Calculated properties

According to r²SCAN+U+rVV10, Br8Co2PbRb (R-3) has a cell volume per atom of 31.6 Å3/atom.
According to r²SCAN, Cu2HfSe2Te (C2/m) has a cell volume per atom of 21.9 Å3/atom.
At the r²SCAN+rVV10 level, BiLiRbTl (R3m) shows a cell volume per atom of 34.5 Å3/atom.
At the r²SCAN level, CdF8Na2Y (Pmmm) shows a cell volume per atom of 12.9 Å3/atom.
According to r²SCAN, CoInIrTi (F-43m) has a cell volume per atom of 15.1 Å3/atom.
At the r²SCAN level, YIr4Si2 (P42/mnm) shows a cell volume per atom of 15.6 Å3/atom.
According to r²SCAN, Ca4Sn2Zn (R-3m) has a cell volume per atom of 30.6 Å3/atom.
According to r²SCAN, O8Se2TlV (C2/m) has a cell volume per atom of 15.7 Å3/atom.